| Crystal | Space group | Functional | Spectral reflectance R(λ) at 450 nm [%] | Spectral reflectance R(λ) at 550 nm [%] | Spectral reflectance R(λ) at 633 nm [%] | Spectral reflectance R(λ) at 650 nm [%] |
|---|---|---|---|---|---|---|
| LaCu5Ga2 | Immm, no. 71 | DFT (r2SCAN) | 50 | 63 | 74 | 75 |
| CaPt2Ga2 | I4/mmm, no. 139 | DFT (r2SCAN) | 57 | 59 | 61 | 63 |
| BaInAs | Pnma, no. 62 | r2SCAN+rVV10 | 43 | 43 | 42 | 41 |
| LaAuH | P4/nmm, no. 129 | DFT (r2SCAN) | 37 | 30 | 40 | 42 |
| TiTa6Ru2 | C2/m, no. 12 | DFT (r2SCAN) | 58 | 60 | 59 | 59 |
| EuNi2B2C | I4/mmm | DFT (r2SCAN) | 53 | 49 | 50 | 51 |
| TiFeNi6 | P4/mmm, no. 123 | DFT (r2SCAN) | 66 | 69 | 68 | 68 |
| RhPdPt2 | P4/mmm, no. 123 | DFT (r2SCAN) | 72 | 76 | 76 | 76 |
| Ti3InAl2 | P4/mmm, no. 123 | DFT (r2SCAN) | 48 | 49 | 50 | 50 |
| Ba2Ag3Zn4Al | P-4m2 | DFT (r2SCAN) | 63 | 67 | 73 | 73 |
| MgPtGa2 | Cmcm, no. 63 | DFT (r2SCAN) | 50 | 58 | 64 | 65 |
| GdAg6O8Cl | Fm-3m, no. 225 | DFT (r2SCAN) | 28 | 33 | 16 | 18 |